Computed values

Task: estimate the LAK result for Rb₂CdZnBi₂ (#187).
Answer: volume per atom 41 Å^3/atom